Calculated properties

| Crystal | System | Theory | Strain energy [meV/atom] | Average in-plane stress σ2D (+ tensile, − compressive) [N/m] |
|---|---|---|---|---|
| ordered W0.5Mo0.5O3 | two-dimensional (2D) nanosheet, biaxially strained in plane by -0.8% | PET-MAD-S 1.6 (machine-learned potential) | 1.963 | -2.280 |